Computed values

polar orthorhombic hafnium dioxide in Pca21, Si_Hf–Zr_Hf, charge -1, spin 1/2, about C1 symmetry, nucleus: Si with 3 O at 1.68 to 1.71 Å, part of the defect and with the most spin | HSE06 (remark: the electron may be partly the host's own; the isotropic part lacks core polarization) | ²⁹Si isotropic hyperfine coupling constant: -1773 MHz | ²⁹Si dipolar hyperfine coupling T (A∥ = a_iso + 2T): -58.3 MHz
Cl-precovered Ir(111) (7.8 Cl per nm²) with adsorbed CH3CH(CH3)OH, A = 1.03 nm² | rev-vdW-DF2 (remark: the layer rearranges into a higher form than its reference, and a lower one may exist; the search may have missed a lower arrangement of the layer) | nearest surface Ir distance from adsorbate O: 2.16 angstrom | intra-adsorbate C–C bond length: 1.52 angstrom | adsorbate C–O bond length: 1.47 angstrom
borosilicate glass with four B to 15 Si (modelled as Si30B8O72), reaction Si-O + HCl → Si-Cl + H-O of one molecule with one Si-O bond, at one 1.62 Å bond picked for a low transition state, with the attacked Si bonded to 4 O, and the leaving O to 2 Si at an angle of 127° to the bond | transition-state theory on r2SCAN+rVV10 (remark: not checked against measurements; the glass is a bond-switching model; rough, as the saddle's unstable mode wasn't resolved; no tunnelling or back reaction) | log10 of the attempt frequency in s⁻¹ at 25 °C, including the zero-point energy factor: 11.0 | common logarithm of the rate constant in s⁻¹ at T = 400 °C, given a molecule neighboring the bond: 1.7 | reaction rate per bond at 400 °C in equilibrium with a gas reservoir at 1 bar (log10 of the value in s⁻¹): -1.5 | log10 of the attempt frequency in s⁻¹ at 400 °C, including the zero-point energy factor: 11.1 | common logarithm of the rate constant in s⁻¹ at T = 900 °C, given a molecule neighboring the bond: 5.7 | reaction rate per bond at 900 °C in equilibrium with a gas reservoir at 1 bar (log10 of the value in s⁻¹): 1.4
silanol-terminated SiO2 (α-cristobalite, (101) face) with 4.9 single ≡Si–OH sites per nm², Hf atom (in C8H20HfN2; bonded to 2 N, and to 2 O of the surface) of the adsorbed product of the step O-Hf(NEt2)3* + H → O-Hf(NEt2)2* + HNEt2 (earlier: Hf(NEt2)4 binds at O-H and loses NEt2 as HNEt2), adsorbed at a surface density of 0.61 × 10¹⁴ per cm² | r2SCAN+rVV10 (remark: the product may have lower forms) | smallest bonded Hf–N distance: 2.01 angstrom | maximum bond distance r_max(Hf–N): 2.02 angstrom | d_min(Hf_ads–O_surf): 1.97 angstrom | Hf-O bond length to surface (max): 2.48 angstrom | z coordinate relative to the highest non-hydrogen atom of the slab without adsorbate: 1.3 angstrom
clean Mo(110) surface, band of the bend of CH bonded to two C and Mo (mixed with the C-C stretch of CH bonded to two C and Mo; the highest in wavenumber of 6 such; one mode per cell) at the reacting site after the step aniline → NHPh* + H* (aniline dissociates at a bond to H), simulation cell of 1.1 nm² | r2SCAN+rVV10 (remark: the product may have lower forms) | portion of the band attributable to the stated motion: 56 %
solid Os2(C5Me5)2H4, molecular crystal, sp. gr. P2/c, Z(primitive) = 2 | r2SCAN-D4//rev-vdW-DF2 (remark: the same calculation in rev-vdW-DF2 missed its lab check on differences between like compounds; melting and decomposition are ignored; this method overstates metal-organics' vapor pressures, on average over tenfold; a very soft mode may overstate the entropy and pressure) | log10 of the vapor pressure in Pa at 25 °C: -3.4 | log10 of the vapor pressure in Pa at 125 °C: 2.0 | log10 of the vapor pressure in Pa at 175 °C: 3.7 | log10 of the vapor pressure in Pa at 225 °C: 5.1 | sublimation point at 1 Torr: 402 K
amorphous Al2O3 on an amorphous InGaZnO4 substrate, Zn atom (bonded to 4 O at 1.95 to 2.17 Å and 1 F at 2.11 Å; bonded to the added F; 4.0 Å into the amorphous InGaZnO4 from the interface) at Sn on Ga's site with added F (charge 0; 2.8 Å into the amorphous InGaZnO4 from the interface) in a stack | PBEsol ΔSCF on HSE06 geometries (remark: atoms' shifts narrowly missed their lab check; one small model of the interface; includes a wider rearrangement of the stack) | Zn 2p core-level shift with respect to the mean binding energy in the interior of a-InGaZnO4 without the defect: -0.31 eV | initial-state contribution to the Zn 2p core-level shift relative to the mean line position inside defect-free amorphous InGaZnO4: -0.49 eV | core-hole screening part of the zinc 2p XPS peak shift from the mean position inside the defect-free amorphous InGaZnO4 layer: 0.18 eV
h-boron nitride in P63/mmc, B_N–C_N, at the measured lattice, charge 0, spin 1/2, about C1 symmetry, nucleus: B with 2 N at 1.43 to 1.45 Å and 1 C at 1.54 Å, 2.56 Å from the atom with the most spin | HSE06 | ¹¹B quadrupolar coupling constant CQ: 3.96 MHz | EFG asymmetry parameter η: 0.05 | net unpaired spin inside the atomic Voronoi polyhedron: 0.024 electrons | Ns↑ − Ns↓ in the atom's PAW sphere: 0.003 electrons | p-orbital spin population in the atom's PAW sphere: 0.012 electrons